DFT results

When an extra K atom in amorphous ZrSiO4 (charge +1, Fermi level at mid-gap, mean over cells' lowest sites) is calculated with r²SCAN+rVV10 on r²SCAN geometries (remark: not checked against measurements; a learned potential made the glass), the solution energy (against bulk K) is -3.41 eV and the solution energy (against a free K atom) is -4.33 eV.
When Ti(NH3)Cl* → TiCl* + NH3* on N/Ti-terminated TiN(100) is calculated with optB88-vdW//rev-vdW-DF2 (remark: this method puts whole depositions too far uphill), the reaction energy (each species adsorbed separately) is 0.35 eV.
When a surface Hf atom (bonded to 6 O, and to F of the adsorbate; 1.6 Å below the adsorbate-free surface's top heavy atom; one of 2 alike) beside intact adsorbed ClF3 on hydroxylated monoclinic HfO2(-111) surface (2.3 terminal OH/nm², 2.3 bridging OH/nm²) (at a coverage of 0.76/nm²) is calculated with r²SCAN on r²SCAN+rVV10 geometries (remark: partly dissociated, with a bond stretched by over 18%; at best metastable, as a reacted form is lower), the Bader charge of Hf (ground state) is 2.68 e, the Bader charge of Hf (with the core hole, counting its charge) is 2.84 e and the range of the initial-state Hf 4f7/2 shifts over the like atoms (highest less lowest) is 0.07 eV.
We ran r²SCAN+rVV10 on a zero-bias junction of w-Al0.67Sc0.33N(0001) with Ti-terminated TiN(111) on both sides (8 cation planes thick, ordered alloy with zigzag chains of the rarer cation, at -1% biaxial strain, rock-salt TiN strained to fit the film, abrupt single-domain model, at the interface that the polarization points away from) (remark: not checked against measurements; the electrode is strained by up to 6.5%) and found that its areal density of contacts from the film's N to the electrode's Ti is 25.8 per nm², its shortest length of contacts from the film's N to the electrode's Ti is 2.20 Å, its mean length of contacts from the film's N to the electrode's Ti is 2.29 Å, its areal density of contacts from the film's Al to the electrode's Ti is 14.8 per nm², its shortest length of contacts from the film's Al to the electrode's Ti is 2.65 Å and its mean length of contacts from the film's Al to the electrode's Ti is 2.88 Å.
When an arsenic interstitial (As_i) in zinc-blende BN (net charge +3 per defect, number density 1 x 10^20/cm^3, scattering by free charge carriers excluded) is calculated with PBEsol (partly with r²SCAN force constants) + T-matrix and Boltzmann transport (remark: the same calculation in r2SCAN missed its lab check on dopants that give free carriers; the defect's scattering is probably a little low), the lattice thermal conductivity at 300 K (with only the defect's force-constant change, as if it had no mass) is 306 W/(m K).
We ran transition-state theory on RPBE with r²SCAN+rVV10's prefactor on an isolated Ag adatom on W(110) (remark: the same calculation in r2SCAN+rVV10 missed its lab check on barriers) and found that its rate per path of hopping in the easiest direction (25 °C) is 1e+09 s⁻¹, its rate per path of hopping in the easiest direction (100 °C) is 3.5e+09 s⁻¹ and its rate per path of hopping in the easiest direction (250 °C) is 1.4e+10 s⁻¹.
When the Zr + In system (two neutral atoms in free space) (putative electronic ground state) is calculated with scalar-relativistic r²SCAN, the energy of the next electron configuration found above the lowest (0.3 Å apart) is 0.58 eV, the energy of the next electron configuration found above the lowest (0.35 Å apart) is 0.72 eV, the energy of the next electron configuration found above the lowest (0.4 Å apart) is 0.36 eV, the energy of the next electron configuration found above the lowest (0.45 Å apart) is 0.57 eV, the energy of the next electron configuration found above the lowest (0.6 Å apart) is 0.14 eV and the energy of the next electron configuration found above the lowest (0.7 Å apart) is 0.49 eV.
When an intermediate of the gas-phase reaction HCl + Si(NH2)4 → NH3 + SiCl(NH2)3 (singlet, whose only reacting bonds are the old Si-N and the new H-N; second reactant: a molecular model of an amino group; surface modeled: silicon nitride) is calculated with ωB97X-D3(BJ), the Si-Cl distance (bond that the reaction forms) is 3.40 Å and the Si-Cl Mayer bond order (bond that the reaction forms) is 0.11.
When ZrSi2 (Cmcm) is measured, the work function is 3.95 eV. We ran rev-vdW-DF2 on a ZrSi2(130) slab (space group Cmcm) (outer planes as cut: Zr/Si/Si/Zr at depths of 0.0/0.1/1.0/1.1 Å, axes: 3.7 × 14.8 × 3.7 Å) (remark: not checked against measurements) and found that its work function is 3.59 eV.
When TiI4 on clean Si(100)-p(2×2) with buckled dimers (undissociated, 0.85 molecules/nm²) is calculated with ωB97M-V//r²SCAN+rVV10 (remark: the same calculation in r2SCAN+rVV10 missed its lab check; at best metastable, as a reacted form is lower in r2SCAN+rVV10), the adsorption energy (negative if bound) is -3.59 eV.
We ran transition-state theory on r²SCAN+rVV10 on the reaction HfCp(NMe2)3 → C11H22HfN3* + H* (by C-H scission; HfCp(NMe2)3 = (cyclopentadienyl)tris(dimethylamido)hafnium) at a full inhibitor layer of 1,3-dimethylimidazol-2-ylidene (bound by IMe → C5H7N2* + ½ H2; 3.8 per nm²) on bare Ru(0001) slab (lateral cell area 1.57 nm², under 10 Pa of gas) (remark: not checked against measurements; from a constrained structure, not a true saddle; the final products' energy is unknown; with estimated vibrations) and found that its log10 of the net rate per site in s⁻¹, ignoring competing reactions (150 °C) is -40.7, its log10 of the net rate per site in s⁻¹, ignoring competing reactions (250 °C) is -34.3 and its log10 of the net rate per site in s⁻¹, ignoring competing reactions (350 °C) is -29.8.
We ran transition-state theory on r²SCAN+rVV10 on one Ne atom in non-crystalline SiO2 (bottleneck geometry for a single cell: centre to nearest atom of the empty glass 2.22 Å, ring composition 9 Si and 9 O, shortest guest–glass separation Ne···O 2.41 Å) (remark: not checked against measurements; a learned potential made the glass; uncertain by an order of magnitude or more) and found that its log10 of the permeability in mol/(m s Pa) (that cell's, dilute gas, 25 °C) is -19.0, its log10 of the permeability in mol/(m s Pa) (that cell's, dilute gas, 200 °C) is -17.0, its log10 of the permeability in mol/(m s Pa) (that cell's, dilute gas, 400 °C) is -16.0 and its log10 of the permeability in mol/(m s Pa) (that cell's, dilute gas, 900 °C) is -15.0.
When wurtzite ZnO with titanium substituted on 4.17% of cation sites and a compensating cation-vacancy concentration of 4.17% of cation sites (zero stress, one Zn44Ti2O48 special quasirandom structure (SQS)) is calculated with r²SCAN+rVV10 (remark: not checked against measurements), the lattice constant a is 3.232 Å and the lattice constant c is 5.184 Å.
We ran rev-vdW-DF2//r²SCAN+rVV10 on Mo(CO)6 adsorbed on a full inhibitor layer of HCOOH (bound by HCOOH → CHO2* + ½ H2; 7.2 per nm²), less one molecule per cell, on bare Mo(110) (1.54 nm² cell) (remark: not checked against measurements) and found that its molecular adsorption energy (negative if bound) is -0.67 eV.
We ran transition-state theory on r²SCAN+rVV10 (no better than guessing on published processes) on the initial uptake of HfCl4 after the inhibitor 3-hexyne (100 Pa; a layer with a one-molecule gap in each cell wherever it stays) on amorphous MoO3 with 4.1 OH per nm² (a model of molybdenum's native oxide) versus amorphous SiO2 with 4.1 OH per nm² (precursor at 10 Pa) (remark: this method missed its lab check on sticking probabilities; first steps on ideal surfaces, not a film's selectivity; one patch of a glass that a learned potential made; the slab has a lower form; this approach missed its lab check on selectivity; uptake on oxidised Mo is rough) and found that its log10 of the uptake rate on oxidised Mo over that on SiO2 (150 °C) is 0.0, its log10 of the uptake rate on oxidised Mo over that on SiO2 (250 °C) is -1.1 and its log10 of the uptake rate on oxidised Mo over that on SiO2 (350 °C) is -1.1.
We ran PBEsol ΔSCF on HSE06 geometries on a Si atom (bonded to 2 O at 1.62 to 1.63 Å, 1 N at 1.72 Å and 1 S at 2.12 Å; bonded to the added S; 5.2 Å into the amorphous Si4O5N2 from the interface) at an N dangling bond (backed by two Si) with S in place of the N (charge 0; 4.8 Å into the amorphous Si4O5N2 from the interface) in a stack of Si4O5N2/Si(001) (remark: atoms' shifts narrowly missed their lab check; one small model of the interface; the frozen core made Si's shifts 12% too large in test molecules) and found that its core-level Si 2p binding-energy shift (relative to the same atom without the defect) is 0.03 eV, its initial-state part of the Si 2p shift (relative to the same atom without the defect) is 0.26 eV and its final-state (screening) part of the Si 2p shift (relative to the same atom without the defect) is -0.23 eV.